Computed values

## ZrMo2VSi4 (No. 25)
PET-MAD-S 1.6 (machine-learned potential) results
bulk modulus: 152 GPa

## TlAsTe2 (No. 160)
DFT (PBEsol) results
bulk modulus: 39 GPa